First-principles data

* Mo3N4V (#164): HSE12s atomic volume 9.4 Å3/atom
* MgPb3Te5Zn (#160): r²SCAN lowest optical-branch frequency at the BZ center (negative for an imaginary mode) 18.21 1/cm
* Zn6TiO8 (Fm-3m), -1.5% uniaxial strain along [111]: r²SCAN atomic volume 10.3 Å3/atom
* CuGaRh2 (#225): r²SCAN electrical resistivity at 300 K 6.9 μΩ·cm
* GaIn2NSb2 (#156), -1.5% isotropic strain within the (11-20) plane: GGA-PBEsol (remark: doubtful) electrical resistivity at 300 K 139.1 μΩ·cm
* Ba4SnSiSe8 (Pm), on the lattice of Ba4SnSiS8: GGA-PBEsol (remark: without LO-TO splitting) highest phonon wavenumber at q = 0 (without LO–TO splitting) 440 1/cm
* Ga2S2Te (I41md): GGA-PBEsol (remark: doubtful) lattice contribution to the c-axis thermal conductivity at 300 K 3.028 W/m-K
* Ba6O3Se5Zr (#42): DFT-LDA calculated smallest direct gap 1.704 eV
* Ge4Se3Te (#65): r2SCAN+SOC atomic volume 23.3 Å3/atom
* Au2Pd3Zr (#65), -2% isotropic strain within the (001) plane: r²SCAN near-Fermi-level density of states (DOS, window half-width ≈ 0.2 eV) 0.345 states/eV per atom, E(ε) − E(0) 8.951 meV/atom, direction-averaged in-plane stress σ_ip (positive for tension) -4.505 GPa
* RbBaSb (P63/mmc): MACE-MPA-0 (machine-learned potential) shear modulus (VRH average) 15.57 GPa, aggregate Young's modulus Y (VRH) 38.68 GPa, elastic constant C11 48.75 GPa, elastic constant C12 22.69 GPa, elastic constant C13 11.28 GPa, elastic constant C33 40.56 GPa
* BiPb2Sr (#123), -0.8% isotropic strain within the (110) plane: PET-OMat-S (machine-learned potential) atomic volume 32.5 Å3/atom
* CdLa3 (#221): GGA-PBEsol (remark: doubtful) near-Fermi-level density of states (DOS, window half-width ≈ 0.2 eV) 1.242 states/eV per atom, Fermi-surface average of v_F 3.224 10⁵ m/s
* open-framework Si (Si24) (Cmcm), -0.8% uniaxial strain along [010]: SevenNet-l3i5 (machine-learned potential) lowest optical-branch frequency at the BZ center (negative for an imaginary mode) 57.04 1/cm
* MoN2 (P63/mmc), +2.4% uniaxial strain along [1-100]: r²SCAN mean ε_trans -0.506 %
* CGe4Si5 (#160), under uniaxial strain of -3% in the [0001] direction: GFN1-xTB (tight binding) near-Fermi-level density of states (DOS, window half-width ≈ 0.2 eV) 0.052 states/eV per atom, E(ε) − E(0) 8.670 meV/atom, σ_uniaxial (tensile > 0) -4.509 GPa